Computed values

At the r2SCAN+rVV10 level, Al2Ga3P4Sb [Imm2] shows a cell volume per atom of 21.8 Å³ per atom.